First-principles data

1. the aqueous oxidation of the Si-Ge bond of Si(OSiH3)2(GeH3)-GeH3 (a cluster model of SiGe under its native oxide) by HO2⁻, 3 further explicit waters, etchant at 1 mol/L, multistep oxidation: r²SCAN-D4/SMD//B3LYP-D4 (remark: this method missed its lab check) reactant-complex free energy at 25 °C, referenced to the free reactants 22.7 kJ mol⁻¹, G(adduct intermediate) − G(separated reactants) at 25 °C -8.7 kJ mol⁻¹, ΔG(TS2) vs. separated reactants (Ge–O forming, Si–Ge and O–O breaking, 25 °C) -20.2 kJ mol⁻¹, ΔG of the product complex vs. separated reactants (25 °C) -468.1 kJ mol⁻¹
2. HF₂⁻-mediated Si–O bond scission in the SiO₂ model cluster Si(OH)₃-OSiH₃ in water, 1 M etchant, 2 more waters treated explicitly, associative channel: PBE0-D3(BJ)/SMD//B3LYP-D4 (remark: this method missed its lab check) reactant-complex free energy at 25 °C, referenced to the free reactants -3.1 kJ mol⁻¹, Gibbs free energy of the first transition state (Si-F bond formation) relative to the separated reactants at 25 °C 44.9 kJ mol⁻¹, free energy of intermediate 1 (adduct) at 25 °C with respect to the separated reactants 29.7 kJ mol⁻¹, Gibbs free energy change from the isolated reactants to the second transition state (hydrogen transfer) at 25 °C 39.4 kJ mol⁻¹, G_rel of intermediate 2 (adduct, 25 °C, reference: reactants at infinite separation) 38.8 kJ mol⁻¹, Gibbs free energy of TS3 (Si-O bond cleavage) relative to the separated reactants at 25 °C 46.3 kJ mol⁻¹
3. wet-etch step in which HF in water breaks the Si-O bond of the SiO₂ cluster model SiF₃-OSiF₃, 1 M etchant, 3 more waters treated explicitly, associative channel: r²SCAN-D4/SMD//B3LYP-D4 (remark: this method missed its lab check) reactant-complex free energy at 25 °C, referenced to the free reactants 18.7 kJ mol⁻¹, G_rel of the 1st TS (Si–F formation with 2-fold H transfer, 25 °C, separated reactants as reference) 17.8 kJ mol⁻¹, free energy of intermediate 1 (adduct) at 25 °C with respect to the separated reactants -19.7 kJ mol⁻¹, G(TS2) − ΣG(isolated reactants) for the Si–O bond-forming step at 25 °C -6.8 kJ mol⁻¹, G_rel of intermediate 2 (adduct, 25 °C, reference: reactants at infinite separation) -6.7 kJ mol⁻¹, ΔG of the product complex vs. separated reactants (25 °C) -5.3 kJ mol⁻¹
4. neutral Zr–O bond hydrolysis in Zr(OH)₃–OZr(OH)₃ (ZrO₂ cluster model) in water, model with 3 extra explicit waters, bond hydrolysis in pure water: r²SCAN-D4/SMD//B3LYP-D4 (remark: this method missed its lab check; includes the metal's uptake of water; the metal may hold too few waters; forms with a further bridge, which can be much lower, were left out) reactant-complex free energy at 25 °C, referenced to the free reactants -60.9 kJ mol⁻¹, ΔG_TS relative to the free reactants for Zr–O bond scission at 25 °C -16.0 kJ mol⁻¹, ΔG of the product complex vs. separated reactants (25 °C) -17.8 kJ mol⁻¹
5. aqueous cleavage of the Si-O bond of SiF-O at a corner of the cage Si4O6, whose other corners bear H (a cluster model of SiO2) by HF with H3O⁺, 3 additional explicit water molecules, 1 M preassociated etchant, associative pathway: ωB97M-V/SMD//B3LYP-D4 (remark: this method missed its lab check) reactant-complex free energy at 25 °C, referenced to the free reactants 38.6 kJ mol⁻¹, relative Gibbs energy of TS1 (Si-F bond forming and H transfer, 25 °C, separated reactants taken as zero) 47.7 kJ mol⁻¹, G(adduct intermediate) − G(separated reactants) at 25 °C 25.8 kJ mol⁻¹, ΔG of the product complex vs. separated reactants (25 °C) -54.4 kJ mol⁻¹
6. the aqueous cleavage of the Si-N bond of SiCl(OH)2-NHSiH3 (a cluster model of nitride with leftover Cl) by acid hydrolysis with H3O⁺, 3 further explicit waters, etchant at 1 mol/L, associative path: DLPNO-CCSD(T)/CBS//B3LYP-D4 plus ωB97M-V/SMD solvation (remark: this method missed its lab check) reactant-complex free energy at 25 °C, referenced to the free reactants 39.0 kJ mol⁻¹, Gibbs free energy of the first transition state (Si-O bond formation) relative to the separated reactants at 25 °C 56.3 kJ mol⁻¹, free energy of intermediate 1 (adduct) at 25 °C with respect to the separated reactants 32.0 kJ mol⁻¹, Gibbs free energy change from the isolated reactants to the second transition state (hydrogen transfer) at 25 °C 41.4 kJ mol⁻¹, G_rel of intermediate 2 (adduct, 25 °C, reference: reactants at infinite separation) 19.5 kJ mol⁻¹, Gibbs free energy of TS3 (Si-N bond cleavage) relative to the separated reactants at 25 °C 45.1 kJ mol⁻¹
7. aqueous-phase rupture of the Nb–N linkage in NbO(OH)₂-NHNbO(OH)₂, a molecular model of surface-oxidised niobium nitride, by HF together with H₃O⁺, 3 extra explicit H2O, [preassociated etchant] = 1 M, via initial coordination of the entering group to the metal: PBE0-D3(BJ)/SMD//B3LYP-D4 (remark: this method missed its lab check; includes the metal's uptake of water; the metal may hold too few waters; forms with a further bridge, which can be much lower, were left out) reactant-complex free energy at 25 °C, referenced to the free reactants -60.6 kJ mol⁻¹, relative Gibbs energy of TS1 (Nb-F bond forming and H transfer, 25 °C, separated reactants taken as zero) -44.6 kJ mol⁻¹, Gibbs energy with respect to the infinitely separated reactants of the intermediate with the bond intact and a new group other than water coordinated to the metal at 25 °C -97.3 kJ mol⁻¹, Gibbs free energy of TS2 (Nb–N bond cleavage) relative to the separated reactants at 25 °C -57.0 kJ mol⁻¹, ΔG of the product complex vs. separated reactants (25 °C) -154.3 kJ mol⁻¹
8. the aqueous cleavage of the Ge-H bond of GeH(GeH3)(OH)-H (a cluster model of germanium) by water, 3 further explicit waters, in pure water, direct path with no adduct: PBE0-D3(BJ)/SMD//B3LYP-D4 (remark: this method missed its lab check) reactant-complex free energy at 25 °C, referenced to the free reactants 11.0 kJ mol⁻¹, activation free energy ΔG‡ for Ge–H scission with Ge–O bond formation and 3 H transfers at 25 °C (referenced to infinitely separated reactants) 150.5 kJ mol⁻¹, ΔG of the product complex vs. separated reactants (25 °C) 2.3 kJ mol⁻¹
9. aqueous cleavage of the Ti-N bond of Ti(OOH)(OH)2-NHTi(OH)3 (a cluster model of titanium nitride in peroxide) by HF with H3O⁺, 3 extra explicit H2O, [preassociated etchant] = 1 M, via initial coordination of the entering group to the metal: r²SCAN-D4/SMD//B3LYP-D4 (remark: this method missed its lab check; includes the metal's uptake of water; the metal may hold too few waters; forms with a further bridge, which can be much lower, were left out) reactant-complex free energy at 25 °C, referenced to the free reactants -13.5 kJ mol⁻¹, relative Gibbs energy of TS1 (Ti-F bond forming and H transfer, 25 °C, separated reactants taken as zero) 3.8 kJ mol⁻¹, Gibbs energy with respect to the infinitely separated reactants of the intermediate with the bond intact and a new group other than water coordinated to the metal at 25 °C -47.8 kJ mol⁻¹, ΔG of the product complex vs. separated reactants (25 °C) -90.8 kJ mol⁻¹
10. aqueous cleavage of the Si-H bond of Si(OSiH3)2(SiH3)-H (a cluster model of silicon's native oxide) by F⁻, 1 M etchant, 3 more waters treated explicitly, associative channel: r²SCAN-D4/SMD//B3LYP-D4 (remark: this method missed its lab check) reactant-complex free energy at 25 °C, referenced to the free reactants 22.9 kJ mol⁻¹, G(adduct intermediate) − G(separated reactants) at 25 °C 20.1 kJ mol⁻¹, Gibbs energy change from the separated reactants to transition state 2 (Si–H bond scission accompanied by hydrogen transfer) at 25 °C 52.4 kJ mol⁻¹, ΔG of the product complex vs. separated reactants (25 °C) -68.6 kJ mol⁻¹
11. OH⁻-mediated Ge–O bond scission in the GeO₂ model cluster GeCl₂(OH)-OGeH₃ in water, 1 M etchant, 3 more waters treated explicitly, associative channel: LC-ωPBE-D3(BJ)/SMD//B3LYP-D4 (remark: this method missed its lab check) reactant-complex free energy at 25 °C, referenced to the free reactants -16.5 kJ mol⁻¹, G_rel of the 1st TS (Ge–O formation with 2-fold H transfer, 25 °C, separated reactants as reference) 22.8 kJ mol⁻¹, free energy of intermediate 1 (adduct) at 25 °C with respect to the separated reactants -53.1 kJ mol⁻¹, G(TS2) − ΣG(isolated reactants) for the Ge–O bond-forming step at 25 °C -14.7 kJ mol⁻¹, G_rel of intermediate 2 (adduct, 25 °C, reference: reactants at infinite separation) -20.5 kJ mol⁻¹, ΔG‡ of TS3 (step with 3 H transfers) with respect to the separated reactants at 25 °C 5.5 kJ mol⁻¹
12. Si–N bond-breaking reaction between OH⁻ and a cluster mimicking silicon nitride (Si(NHSiH₃)(NH₂)₂-NH₂) under aqueous conditions, 1 M etchant, 3 more waters treated explicitly, associative channel: ωB97M-V/C-PCM//B3LYP-D4 (remark: this method missed its lab check) reactant-complex free energy at 25 °C, referenced to the free reactants 32.8 kJ mol⁻¹, Gibbs free energy of the first transition state (Si-O bond formation) relative to the separated reactants at 25 °C 63.7 kJ mol⁻¹, free energy of intermediate 1 (adduct) at 25 °C with respect to the separated reactants 41.9 kJ mol⁻¹, Gibbs free energy change from the isolated reactants to the second transition state (hydrogen transfer) at 25 °C 48.3 kJ mol⁻¹, G_rel of intermediate 2 (adduct, 25 °C, reference: reactants at infinite separation) 26.2 kJ mol⁻¹, ΔG of the product complex vs. separated reactants (25 °C) -29.4 kJ mol⁻¹
13. aqueous cleavage of the Si-O bond of Si(OH)2-O in the ring Si(OH)2O(SiH2O)4 (a cluster model of SiO2) by HF, 1 M etchant, 3 more waters treated explicitly, associative channel: ωB97M-V/C-PCM//B3LYP-D4 (remark: this method missed its lab check) reactant-complex free energy at 25 °C, referenced to the free reactants 18.3 kJ mol⁻¹, relative Gibbs energy of TS1 (Si-F bond forming and H transfer, 25 °C, separated reactants taken as zero) 55.4 kJ mol⁻¹, G(adduct intermediate) − G(separated reactants) at 25 °C 44.8 kJ mol⁻¹, G(TS2) − G(separated reactants) for Si–O bond breaking with H transfer at 25 °C 49.4 kJ mol⁻¹, ΔG of the product complex vs. separated reactants (25 °C) 7.1 kJ mol⁻¹
14. F⁻-mediated splitting of Ge(SiH₃)(OH)₂-SiH₃ (SiGe model cluster) at its Ge–Si bond under aqueous conditions, no further explicit waters, etchant at 1 mol/L, associative path: ωB97M-V/SMD//B3LYP-D4 (remark: this method missed its lab check; with so few waters the separated reactants lie too high, so the etchant seems too reactive) reactant-complex free energy at 25 °C, referenced to the free reactants -23.0 kJ mol⁻¹, Gibbs free energy of the first transition state (Ge-F bond formation) relative to the separated reactants at 25 °C -12.6 kJ mol⁻¹, free energy of intermediate 1 (adduct) at 25 °C with respect to the separated reactants -32.2 kJ mol⁻¹, Gibbs free energy of TS2 (Ge–Si bond cleavage) relative to the separated reactants at 25 °C 41.7 kJ mol⁻¹, ΔG(IM2) relative to isolated reactants (bond cleaved, new group on central atom, T = 25 °C) 36.8 kJ mol⁻¹, Gibbs energy ΔG of transition state 3 (hydrogen transfer step) with respect to infinitely separated reactants at 25 °C 50.3 kJ mol⁻¹
15. aqueous cleavage of the Si-O bond of Si(CH2Cl)(OH)2-OSiH3 (a cluster model of a low-k film or a silane's monolayer) by water (helped by H3PO4), 1 M etchant, 3 more waters treated explicitly, associative channel: r²SCAN-D4/SMD//B3LYP-D4 (remark: this method missed its lab check) reactant-complex free energy at 25 °C, referenced to the free reactants 7.9 kJ mol⁻¹, G(adduct intermediate) − G(separated reactants) at 25 °C 75.0 kJ mol⁻¹, ΔG of the product complex vs. separated reactants (25 °C) 24.9 kJ mol⁻¹
16. aqueous cleavage of the B-O bond of [B(OH)F2-OSiH3]⁻ (a cluster model of borosilicate glass) by HF with H3O⁺, 3 further explicit waters, etchant at 1 mol/L, its parts already together, dissociative path: ωB97M-V/SMD//B3LYP-D4 (remark: this method missed its lab check) reactant-complex free energy at 25 °C, referenced to the free reactants -3.7 kJ mol⁻¹, Gibbs energy of the first transition state relative to the separated reactants (B-O breaks and 2 H transfers, 25 °C) 38.2 kJ/mol, G(intermediate) − G(separated reactants) at 25 °C (bond cleaved, no new bond in its place) 34.3 kJ mol⁻¹, ΔG of the product complex vs. separated reactants (25 °C) -18.1 kJ mol⁻¹
17. HF₂⁻-mediated Si–O bond scission in the SiO₂ model cluster Si(OH)F₂-OSiH₃ in water, no further explicit waters, etchant at 1 mol/L, associative path: r²SCAN-D4/SMD//B3LYP-D4 (remark: this method missed its lab check; with so few waters the separated reactants lie too high, so the etchant seems too reactive) reactant-complex free energy at 25 °C, referenced to the free reactants -10.9 kJ mol⁻¹, Gibbs free energy of the first transition state (Si-F bond formation) relative to the separated reactants at 25 °C 1.5 kJ mol⁻¹, G(adduct intermediate) − G(separated reactants) at 25 °C -25.2 kJ mol⁻¹, G(TS2) − G(separated reactants) for Si–O bond breaking with H transfer at 25 °C 15.3 kJ mol⁻¹, ΔG of the product complex vs. separated reactants (25 °C) -40.7 kJ mol⁻¹
18. aqueous cleavage of the Si-Si bond of Si(OH)3-SiH2BH3⁻ (a cluster model of boron-doped silicon) by HF, 1 M etchant, 3 more waters treated explicitly, associative channel: ωB97M-V/SMD//B3LYP-D4 (remark: this method missed its lab check) reactant-complex free energy at 25 °C, referenced to the free reactants 18.1 kJ mol⁻¹, Gibbs free energy of the first transition state (Si-F bond formation) relative to the separated reactants at 25 °C 90.5 kJ mol⁻¹, G(adduct intermediate) − G(separated reactants) at 25 °C 65.3 kJ mol⁻¹, relative Gibbs energy of TS2 at 25 °C (Si-Si bond cleavage and 2 H transfers, separated reactants = 0) 171.9 kJ mol⁻¹, ΔG of the product complex vs. separated reactants (25 °C) -123.4 kJ mol⁻¹
19. wet-etch step in which HCl in water breaks the Ge-O bond of the GeO₂ cluster model GeCl₃-OGeH₃, 3 additional explicit water molecules, 1 M preassociated etchant, associative pathway: LC-ωPBE-D3(BJ)/SMD//B3LYP-D4 (remark: this method missed its lab check) reactant-complex free energy at 25 °C, referenced to the free reactants 27.5 kJ mol⁻¹, Gibbs free energy of the first transition state (Ge-Cl bond formation) relative to the separated reactants at 25 °C 45.6 kJ mol⁻¹, free energy of intermediate 1 (adduct) at 25 °C with respect to the separated reactants 40.3 kJ mol⁻¹, Gibbs free energy change from the isolated reactants to the second transition state (hydrogen transfer) at 25 °C 44.6 kJ mol⁻¹, G_rel of intermediate 2 (adduct, 25 °C, reference: reactants at infinite separation) 44.1 kJ mol⁻¹, Gibbs free energy of TS3 (Ge-O bond cleavage) relative to the separated reactants at 25 °C 55.8 kJ mol⁻¹
20. Ge-Ge bond cleavage by F⁻ in the germanium cluster model Ge(GeH₃)(OH)₂-GeH₃ in water, 1 M etchant, +3 explicit H2O, direct reaction, no adduct formed: r²SCAN-D4/SMD//B3LYP-D4 (remark: this method missed its lab check) reactant-complex free energy at 25 °C, referenced to the free reactants 19.8 kJ mol⁻¹, G_rel of the first TS (Ge-F forming, Ge-Ge breaking) at 25 °C, referenced to the free reactants 101.5 kJ mol⁻¹, intermediate free energy referenced to the free reactants (bond broken, entering group bonded to the centre, 25 °C) 90.0 kJ mol⁻¹, Gibbs free energy change from the isolated reactants to the second transition state (hydrogen transfer) at 25 °C 97.2 kJ mol⁻¹, ΔG of the product complex vs. separated reactants (25 °C) 34.1 kJ mol⁻¹
21. aqueous cleavage of the Ge-O bond of GeH(GeH3)2-OH (a cluster model of germanium) by F⁻, 1 M etchant, 3 more waters treated explicitly, associative channel: r²SCAN-D4/SMD//B3LYP-D4 (remark: this method missed its lab check) reactant-complex free energy at 25 °C, referenced to the free reactants 20.7 kJ mol⁻¹, free energy of intermediate 1 (adduct) at 25 °C with respect to the separated reactants 43.7 kJ mol⁻¹, G_rel of intermediate 2 (adduct, 25 °C, reference: reactants at infinite separation) 71.2 kJ mol⁻¹, ΔG of the product complex vs. separated reactants (25 °C) 43.9 kJ mol⁻¹
22. wet-etch step in which NH₃ in water breaks the Si-O bond of the SiO₂ cluster model SiF₃-OSiH₃, 1 M etchant, 3 more waters treated explicitly, associative channel: ωB97M-V/SMD//B3LYP-D4 (remark: this method missed its lab check) reactant-complex free energy at 25 °C, referenced to the free reactants 29.4 kJ mol⁻¹, free energy of intermediate 1 (adduct) at 25 °C with respect to the separated reactants 10.2 kJ mol⁻¹, G(TS2) − ΣG(isolated reactants) for the Si–N bond-forming step at 25 °C 33.9 kJ mol⁻¹, G_rel of intermediate 2 (adduct, 25 °C, reference: reactants at infinite separation) -13.9 kJ mol⁻¹, ΔG‡ of TS3 (step with 2 H transfers) with respect to the separated reactants at 25 °C 16.4 kJ mol⁻¹, free energy of adduct intermediate IM3 with respect to the isolated reactants at 25 °C 6.5 kJ mol⁻¹
23. H₃O⁺-promoted hydrolysis of the Si–O bond of the SiGe oxide model cluster SiF₃-OGe(OH)₃ in water, 1 M etchant, 3 more waters treated explicitly, associative channel: ωB97M-V/C-PCM//B3LYP-D4 (remark: this method missed its lab check; probably too high, as the hydronium must stay beside the bond) reactant-complex free energy at 25 °C, referenced to the free reactants 39.6 kJ mol⁻¹, Gibbs free energy of the first transition state (Si-O bond formation) relative to the separated reactants at 25 °C 63.9 kJ mol⁻¹, free energy of intermediate 1 (adduct) at 25 °C with respect to the separated reactants 54.4 kJ mol⁻¹, Gibbs free energy change from the isolated reactants to the second transition state (hydrogen transfer) at 25 °C 72.8 kJ mol⁻¹, G_rel of intermediate 2 (adduct, 25 °C, reference: reactants at infinite separation) 77.9 kJ mol⁻¹, free energy of adduct intermediate IM3 with respect to the isolated reactants at 25 °C 62.1 kJ mol⁻¹
24. aqueous Ge-Si oxidation by CH3CO3H (SiGe cluster model: Ge(SiH₃)(OH)₂-SiH₃), multistep oxidation in 1 M etchant with 3 extra explicit solvent waters: r²SCAN-D4/SMD//B3LYP-D4 (remark: this method missed its lab check) reactant-complex free energy at 25 °C, referenced to the free reactants 13.5 kJ mol⁻¹, G_rel of the 1st TS (Ge–O formation with 3-fold H transfer, 25 °C, separated reactants as reference) 53.1 kJ mol⁻¹, free energy of intermediate 1 (adduct) at 25 °C with respect to the separated reactants 21.8 kJ mol⁻¹, Gibbs energy of the second transition state relative to the separated reactants (Si-O forms and Ge-O breaks, 25 °C) 67.0 kJ/mol, Gibbs energy of the second intermediate relative to the separated reactants (with the bond whole, 25 °C) 49.1 kJ/mol, Gibbs energy of the third transition state relative to the separated reactants (Ge-O forms, Ge-Si breaks, O-O breaks and 2 H transfers, 25 °C) 54.2 kJ/mol